DFT results

r2SCAN molecular dynamics predicts that the recoil ejection of HfF from the surface of initially bare monoclinic HfO2(-111), then modified (O replaced by 2 F: 0.8 per nm²) (kick along the outward normal to the group HfF as a whole with ligands that it shared with its neighbours, which has 5 Hf-O, 1 Hf-F and 1 F-Hf bonds to the surface and whose Hf lies 1.23 Å below the highest atom, 1.31 nm² cell at 0 K, one trajectory after a recoil of 19.28 eV) (remark: may be off, as the trajectory didn't conserve energy well) has a backward pull on the HfF unit 146.69 fs into the trajectory of -0.43 eV/Å, a backward pull on the HfF unit 186.24 fs into the trajectory of 0.82 eV/Å, a backward pull on the HfF unit 226.66 fs into the trajectory of 1.65 eV/Å, a backward pull on the HfF unit 275.3 fs into the trajectory of 1.69 eV/Å and a backward pull on the HfF unit 327.47 fs into the trajectory of 3.12 eV/Å.
CCSD(T)//ωB97X-D3(BJ) gives the gas-phase dissociation GaH2(NEt2) → GaH2 + NEt2 (remark: not checked against measurements) a BDE at 0 K of 3.54 eV.
transition-state theory on r2SCAN+rVV10 gives the reaction Si-H* + Ru(tmm)(CO)3 → Si-Ru(CO)3(tmm·H)* (Ru(tmm)(CO)3 = tricarbonyl(trimethylenemethane)ruthenium) on α-cristobalite SiO₂(101) surface with 4.9 Si-H groups per nm² (1.63 nm² cell, gas at 10 Pa) (remark: this method missed its lab check on sticking probabilities; with estimated vibrations) a log10 of the net rate per site in s⁻¹ at 150 °C, ignoring competing reactions of -25.3, a log10 of the net rate per site in s⁻¹ at 250 °C, ignoring competing reactions of -20.3, a log10 of the net rate per site in s⁻¹ at 350 °C, ignoring competing reactions of -16.9 and a log10 of the net rate per site in s⁻¹ at 450 °C, ignoring competing reactions of -14.4.
harmonic transition-state theory on optB88-vdW//rev-vdW-DF2 gives (CH₃)₃CN* → CH₃C(CH₂)(CH₃)N* + H* on Si-terminated tetragonal MoSi₂(112) with 16.9 preadsorbed Si atoms/nm² (1.24 nm² cell) (remark: the same calculation in rev-vdW-DF2 missed its lab check on clean surfaces' barriers; the surface itself rearranges; the layer rearranges into a lower form than its reference; the layer has a lower arrangement that the search missed; counts from the reactant's rearranged layer) a log10 k_f(200 °C) in s⁻¹ of -7.1, a log10 k_f(300 °C) in s⁻¹ of -3.7, a log10 k_f(400 °C) in s⁻¹ of -1.3 and a log10 of the reverse rate constant in s⁻¹ at 300 °C, per site at unit coverages of -10.1.
r2SCAN gives an O atom (bonded to 2 In, 1 Ga and 1 Zn; 2.99 Å from the defect) at an O vacancy holding one H (charge +1; as H on metal; the missing O was bonded to 1 In, 2 Ga and 1 Zn; nearest metals Ga at 1.8 Å, Zn at 2.0 Å, Ga at 2.3 Å, In at 2.6 Å and In at 3.3 Å) in a-In–Ga–Zn–O with cation ratio In:Ga:Zn = 2:1:3 (remark: not checked against measurements; a learned potential made the glass; without the cell's charged background, about 0.2 eV higher per unit of positive charge; with the core hole its sign may differ) an initial-state O 1s core-level binding energy shift relative to the O average in the defect-free film of 0.33 eV and an O 1s BE shift (initial state only, same atom, defective minus pristine) of 0.09 eV.
transition-state theory on ωB97M-V//PBE0-D3(BJ) with Lindemann falloff predicts that the gas-phase reaction W((CH3)3CN)2(N(CH3)2)2 → WH((CH3)3CN)2(N(CH3)2) + CH3NCH2 (remark: this method missed its lab check on main-group rates) has a log10 of the pressure-dependent rate constant in s⁻¹ at 300 °C and 100 Pa of N₂ of -6.7.
r2SCAN gives an In atom (bonded to 6 O; 2.59 Å from the defect) at interstitial H (charge -1; as a hydroxyl; nearest metals Zn at 2.5 Å, Zn at 2.6 Å, In at 2.6 Å, In at 2.6 Å and In at 2.8 Å) in amorphous indium zinc oxide with an atomic In:Zn ratio of 2:1 (remark: such values missed their lab check, which had only other elements; a learned potential made the glass; it may ionize in a larger cell; metals trap two of the electrons, and in HSE06 such forms are almost never as stable as charge +1; includes a lasting rearrangement of the glass) a ¹¹⁵In C_Q of -317 MHz and a quadrupole asymmetry parameter η of 0.61.
r2SCAN gives a Zn atom (bonded to 4 O; 3.52 Å from the defect) at an O vacancy (charge +2; the missing O was bonded to 1 In, 1 Ga and 1 Zn; nearest metals Zn at 1.7 Å, In at 2.3 Å, Ga at 2.3 Å, Ga at 3.3 Å and Zn at 3.5 Å) in amorphous InGaZnO4 of low density (4.75 g/cm³) (remark: not checked against measurements; a learned potential made the glass; without the cell's charged background, about 0.2 eV higher per unit of positive charge; with the core hole its sign may differ) an initial-state Zn 1s core-level binding energy shift relative to the Zn average in the defect-free film of 0.61 eV and a Zn 1s BE shift (initial state only, same atom, defective minus pristine) of 0.18 eV.
r2SCAN predicts that a free-standing 0.66 nm thick (100) film of TaP (I41md) (4 atomic layers) has an optimized spacing between layers 1 and 2, counted from the top surface of 1.558 Å, an optimized spacing between layers 2 and 3, counted from the top surface of 1.739 Å and an optimized spacing between layers 3 and 4, counted from the top surface of 1.558 Å.
r2SCAN-D4/SMD//B3LYP-D4 predicts that the breaking of the Si-O bond in a cluster model of SiO₂, Si(OSiH₃)(OH)₂-OSiH₃, on reaction with H₂SO₄ in the aqueous phase (3 further explicit waters, etchant at 1 mol/L, its parts already together, associative path) (remark: this method missed its lab check) has a reactant-complex free energy at 25 °C, referenced to the free reactants of 10.7 kJ/mol, a ΔG‡(TS1) relative to separated reactants (Si–O formation + 2 H transfers, 25 °C) of 62.3 kJ/mol, a G_rel of the intermediate (adduct, 25 °C, separated reactants as reference) of 64.5 kJ/mol, a free energy of the second transition state (Si–O bond breaking) relative to the isolated reactants at 25 °C of 70.3 kJ/mol and a Gibbs free energy of the product complex relative to the separated reactants at 25 °C of 35.0 kJ/mol.
PBEsol + Boltzmann transport with a constant mean free path predicts that tetragonal GaCaN (P4/nmm) (r2SCAN structure) (remark: the same calculation in r2SCAN missed its lab check; so anisotropic that a polycrystal's value can lie far from the mean) has a Hall carrier density at 295 K from the absolute value of the average Hall coefficient of 0.965 ×10²² cm⁻³ and a Hall mobility per nm of mean free path at 295 K of 2.57 cm²/(V s).
r2SCAN gives an In atom (bonded to 5 O; 3.76 Å from the defect) at an O vacancy holding two H (charge +2; as one H on metal and a hydroxyl; the missing O was bonded to 1 In and 2 Ga; nearest metals Ga at 1.8 Å, Ga at 1.9 Å, In at 2.4 Å, Ga at 3.4 Å and In at 3.8 Å) in amorphous In-Ga oxide (In:Ga = 1:1) (remark: not checked against measurements; a learned potential made the glass; without the cell's charged background, about 0.2 eV higher per unit of positive charge; with the core hole its sign may differ) an initial-state In 1s core-level binding energy shift relative to the In average in the defect-free film of 0.49 eV and an In 1s BE shift (initial state only, same atom, defective minus pristine) of 0.06 eV.
ωB97M-V//ωB97X-D3(BJ) gives gaseous Hf(vinyl)Cl2 (name: dichloro(vinyl)hafnium) (remark: not checked against measurements) an ionization energy (adiabatic) of 6.92 eV.
r2SCAN+rVV10 gives a surface Al atom (bonded to F and 4 O, and to F of the adsorbate; 1.7 Å below the adsorbate-free surface's top heavy atom) beside intact adsorbed HF on a-Al₂O₃ (7.2 F/nm²) (coverage 0.90 per nm²) (remark: one small patch, and a learned potential made the glass; the surface is metastable, as it has a lower form; at best metastable, as a reacted form is lower; a bond of the surface opens) a bonded Al–F distance of 1.81 Å, a shortest Al–O bond length of 1.83 Å, an Al-O bond length (max) of 2.17 Å and an aluminum–fluorine bond distance to the adsorbate of 1.91 Å.
r2SCAN predicts that an O atom (of a hydroxyl; neighbours In at 2.18 Å (which has 6 O), In at 2.19 Å (6 O), In at 2.27 Å (5 O); H at 0.984 Å; 0.98 Å from the defect) at interstitial H (charge +1; as a hydroxyl; nearest metals In at 2.3 Å, In at 2.5 Å, In at 2.6 Å, Ga at 2.6 Å and In at 3.2 Å) in amorphous In-Ga-Zn oxide (In:Ga:Zn = 5:1:3) (remark: not checked against measurements; a learned potential made the glass; without the cell's charged background, about 0.2 eV higher per unit of positive charge; with the core hole its sign may differ) has an initial-state O 1s core-level binding energy shift relative to the O average in the defect-free film of 1.37 eV and an O 1s BE shift (initial state only, same atom, defective minus pristine) of 1.79 eV.
r2SCAN+rVV10 gives the ligand transfer F* + Zn(CH3)2 → CH3* + ZnF(CH3), which hands CH3 to a top Zn atom (originally bonded to 4 F and 1 O) on fluorinated hexagonal wurtzite (P6_3mc) ZnO(101̄0) with 11.9 F/nm² (1.34 nm² cell) (remark: not checked against measurements; other bonds change too; the surface is metastable, as it has a lower form) an overall reaction energy, separated reactants to separated products of 0.46 eV, a ΔE_rxn (separated reactants → adsorbed products, before desorption) of -1.21 eV and a product desorption energy of 1.67 eV.